an optimally tuned hybrid with spin-orbit coupling run on HgF2·H2O (P2_1/m) finished: computed band gap = 5.38 eV
HSE06 hybrid DFT run on Hf2ZrTi2Os5Ir5Al5 (P4mm) finished: computed band gap = 0.00 eV